intermediate in the aqueous oxidation of the Si-H bond of Si(GeH3)(SiH3)(OH)-H (a cluster model of SiGe) by H2O2, 3 further explicit waters, etchant at 1 mol/L, multistep oxidation; at this point: adduct
functional: B3LYP-D4/C-PCM
distance between the central Si and the leaving H: 1.545 Å

platinum in place of an titanium atom in amorphous Ti42C17N41, mean of the per-site values
functional: PBEsol on r²SCAN geometries
remark: not checked against measurements; a learned potential made the glass
substitutional formation energy referenced to bulk Pt and bulk Ti: 4.24 eV

hydroxylated α-Al2O3(0001) surface with 15.3 bridging OH groups per nm², surface O atom (bonded to H and 2 Al, and to Hf of the adsorbate; donating an H bond to O; 0.1 Å above the adsorbate-free surface's top heavy atom; one of 2 alike) beside the adsorbed product of the step O-H* + Hf(OtBu)4 → O-Hf(OtBu)3* + tBuOH, coverage 0.73 × 10¹⁴ cm⁻²
functional: r²SCAN on r²SCAN+rVV10 geometries
remark: the product may have lower forms
ground-state Bader charge of O: -1.48 e
final-state partial charge on O from Bader analysis, including the charge of the core hole: -1.10 e
peak-to-peak variation of the initial-state oxygen 1s shift among like atoms: 0.12 eV

quartz (silicon dioxide) in P3221, As_Si–O_i pair, charge 0, spin 1/2, about C1 symmetry, nucleus: As with 5 O at 1.71 to 1.78 Å, part of the defect, 1.72 Å from the atom with the most spin
functional: r²SCAN on HSE06 geometries
arsenic-75 quadrupolar coupling constant CQ: -52.2 MHz
Voronoi atomic spin population ρ: -0.021 electrons

SiClI2* ⟶ SiI2* + Cl* at the Ni-terminated (100) facet of δ-phase Ni2Si (lattice constants b < a < c)
functional: harmonic transition-state theory on optB88-vdW//rev-vdW-DF2
remark: the same calculation in rev-vdW-DF2 missed its lab check on barriers; a bond is so stretched that an adsorbate may be little more than its pieces; the barrier may be far too high, as the path may not begin at the reactant's lowest pose
log10 of the forward rate constant in s⁻¹ at 200 °C: 6.0
log10 of the forward rate constant in s⁻¹ at 300 °C: 7.2
log10 of the forward rate constant in s⁻¹ at 400 °C: 8.0
log10 of the reverse rate constant in s⁻¹ at 300 °C, per site at unit coverages: 6.1

monoclinic gallium(III) oxide, Ni_Ga, charge -1, spin 1, on the Ga site with 6 O at a mean 2.00 Å, about Cs symmetry, nucleus: Ga with 6 O at 1.90 to 2.12 Å, 3.02 Å from the atom with the most spin, mean of 2 alike
functional: DFT-HSE06
remark: the isotropic part lacks core polarization
isotropic hf interaction constant a of ⁶⁹Ga: -6.30 MHz
anisotropic part (A∥ − a_iso)/2 of the ⁶⁹Ga hyperfine interaction: 0.51 MHz

one adsorbed Cu atom on a (110)-oriented Mo substrate compressed by 1.5% along both in-plane directions
functional: r²SCAN+rVV10
nearest-neighbour distance to Mo at the preferred adsorption site: 2.51 Å
adsorption height at the most stable site, measured from the clean surface's topmost atom: 1.93 Å
Bader charge at the most stable site: -0.25 e
magnitude of the Hirshfeld atomic spin population N↑ − N↓ of the adatom at the minimum-energy site: 0.00 μ_B

amorphous HfO2 with 6.7 OH per nm², reaction Hf(NMe2)4 → HfC8H24N4(H)* (in which the surface's O-H bond parts, with what it took from the surface in brackets; Hf(NMe2)4 = tetrakis(dimethylamido)hafnium) at a full inhibitor layer of hexamethyldisilazane (bound by SiMe3(NHSiMe3) + H* → SiC3H9* + SiC3H11N; 2.5 per nm²), less one molecule per cell,, 1.19 nm² cell
functional: rev-vdW-DF2//r²SCAN+rVV10
remark: not checked against measurements; one patch of a glass that a learned potential made
saddle-point energy relative to the isolated reactants: -0.65 eV
activation barrier from the adsorbed state: 0.26 eV
ΔETS = ETS(with inhibitor) − ETS(without inhibitor), best site on each surface: 1.23 eV

NEt3 adsorbed on Si(100)-(2×1), with one Cl on each dimer atom, coverage 0.85 per nm², intact
functional: RPBE-D3//r²SCAN+rVV10
remark: not checked against measurements
adsorbate binding energy Eb (more negative = stronger binding): -0.39 eV

orthorhombic TaNiP2 in Pnma, at the r2SCAN equilibrium geometry, lattice constants ordered b < a < c
functional: DFT-PBEsol
vF (Fermi-surface average): 4.06 ×10⁵ m/s

amorphous InGaZnO4 generated with a cooling rate of 3 K/ps, In atom (bonded to 6 O; 3.70 Å from the defect) at interstitial H (charge +1; as a hydroxyl; nearest metals Ga at 2.3 Å, In at 2.5 Å, In at 2.8 Å, In at 3.1 Å and Zn at 3.2 Å)
functional: DFT-r2SCAN
remark: such values missed their lab check, which had only other elements; a learned potential made the glass
¹¹⁵In nuclear quadrupole coupling constant (C_Q): 114 MHz
electric field gradient asymmetry parameter: 0.62

planar-constrained hexagonal h-Al0.67Sc0.33N with 16.7% of the cations replaced by La, cell and ions relaxed to zero stress, single Al24Sc16La8N48 SQS cell
functional: DFT-PBEsol
remark: not checked against measurements
lattice parameter a: 3.619 Å
unit-cell dimension along the c axis: 4.470 Å

the gas-phase ligand exchange Ga(CH3)3 + Al(C2H5)3 → Ga(C2H5)(CH3)2 + Al(C2H5)2(CH3)
functional: ωB97X-D3(BJ)
298 K reaction entropy at 1 bar: 22.7 J/(mol K)
ZPE contribution to the enthalpy of reaction: -0.2 kJ mol⁻¹

amorphous Ga-Zn oxide (Ga:Zn = 1:1), O atom (neighbours Zn at 1.96 Å (which has 3 O), Zn at 2.03 Å (4 O), Zn at 2.05 Å (4 O), Zn at 2.22 Å (4 O); 4.25 Å from the defect) at an O vacancy holding one H (charge 0; as H on metal; the missing O was bonded to 1 Ga and 3 Zn; nearest metals Ga at 1.9 Å, Zn at 2.4 Å, Zn at 2.6 Å, Ga at 2.8 Å and Zn at 2.9 Å)
functional: DFT-r2SCAN
remark: a learned potential made the glass; this form is never the stable one in HSE06
integrated s spin density within the atom's PAW sphere: 0.005 electrons
on-site p spin magnetisation within the PAW radius: 0.089 electrons

an α-In2Se3-type monolayer of Ga2Se3, at -1% biaxial strain, in a form with sixfold metals and the middle anion moved along a lattice vector, on the polar form's lattice
functional: DFT-PBEsol
remark: not checked against measurements; the gap closes away from the polar form, so it's sensitive to the k-mesh
total-energy difference E − E(polar): 104.34 meV per 5-atom cell

reaction Mo(C6H6)(CO)(g) + e⁻ → Mo(CO)⁺(g) + C6H6(g) + 2e⁻
functional: r²SCAN-D4//ωB97X-D3(BJ)
remark: not checked against measurements
minimum energy thermochemically required for the reaction at 0 K: 9.11 eV